Calculated properties

ZnRe2O8 in P-3m1, electron transport | r2SCAN+SOC (remark: The electrons are so heavy that they may hop rather than move in bands, which the calculation assumes) | Seebeck coefficient at 900 K (doping 1e+18 per cm³) -852 μV/K | Seebeck coefficient at 900 K (doping 1e+19 per cm³) -654 μV/K | Seebeck coefficient at 900 K (doping 1e+20 per cm³) -455 μV/K | Seebeck coefficient at 900 K (doping 1e+21 per cm³) -257 μV/K
Sr2HfSnO6 in P21/c | r²SCAN | rms displacement at 298 K (Sr, a) 0.081 Å | rms displacement at 298 K (Sr, b) 0.087 Å | rms displacement at 298 K (Sr, c) 0.082 Å | rms displacement at 298 K (Hf, a) 0.054 Å | rms displacement at 298 K (Hf, b) 0.054 Å | rms displacement at 298 K (Hf, c) 0.054 Å